DFT results

Calculations on a neutral N interstitial in AuCu2Sn3 (space group P-1) (24-atom cell, from the pure elements) with r2SCAN meta-GGA (remark: doubtful: it includes the strain energy of another functional's geometry) yield a defect formation energy of 2.42 eV.